First-principles data

[DFT (PBEsol)] MnCoPtNi [Pmmm] (remark: doubtful): D_calc = 12.80 g/cc
[DFT (LDA)] spinel CdAl2O4: electron effective mass m* = 0.30 m_0
[r²SCAN+SOC] Al4NbRu5 [P4/m, tetragonal], +4.5% shear strain between [110] and [001]: calculated energy band gap = 0.00 eV
[DFT (PBE)] wurtzite CdTe [P6_3mc, hexagonal]: single-crystal elastic constant C33 = 65.60 GPa, single-crystal elastic constant C44 = 11.58 GPa, Hill-averaged Poisson ratio = 0.334, vL (polycrystal) = 3.186 km s⁻¹, shear sound speed (polycrystalline) = 1.589 km s⁻¹, elastic Debye temperature θD = 160.1 K [experiment: CdTe (F-43m): longitudinal speed of sound = 3.08 km/s; CdTe (cubic, F-43m): Debye temperature = 162 K (300 K); CdTe (zincblende, F-43m): Poisson's ratio = 0.41, transverse speed of sound = 1.7 km/s (300 K)]
[PET-OMat-S (machine-learned potential)] KSbN2O8 [R-3, rhombohedral], -1.5% biaxial strain in the (0001) plane: average volume per atom = 12.1 Å³/atom
[SevenNet-l3i5 (machine-learned potential)] InAl5 [C2/m, monoclinic], +1.5% uniaxial strain along [001]: average volume per atom = 18.5 Å³/atom
[DFT (PBE)] Ga3AlO6 [R3]: single-crystal elastic constant C13 = 112.5 GPa, single-crystal elastic constant C33 = 349.1 GPa, single-crystal elastic constant C44 = 81.04 GPa, Hill-averaged Poisson ratio = 0.295, vL (polycrystal) = 7.709 km s⁻¹, shear sound speed (polycrystalline) = 4.154 km s⁻¹
[PET-OMat-S (machine-learned potential)] IrNiSi [F-43m, cubic] (remark: doubtful: the cell is unstable against strain in DFT): single-crystal elastic constant C11 = 213.7 GPa, single-crystal elastic constant C12 = 220.2 GPa, single-crystal elastic constant C44 = -50.04 GPa
[MACE-MPA-0 (machine-learned potential)] PtCuAl2 [P2/m, monoclinic], +1.5% biaxial strain in the (001) plane: strain energy = 4.834 meV/atom, average in-plane normal stress (+ tensile, − compressive) = 3.487 GPa
[DFT (r2SCAN)] BaCuP [P6_3/mmc, hexagonal], +1% uniaxial strain along [0001]: electronic density of states near the Fermi level (within about 0.2 eV) = 0.187 states/eV per atom
[LAK] Sb3V3N8 [Pm, monoclinic] (remark: doubtful: it includes the strain energy of another functional's geometry): formation energy per atom = -0.27 eV/atom
[PET-OMat-S (machine-learned potential)] RuPtNiSi6 [P3m1, trigonal]: formation energy per atom = -0.38 eV/atom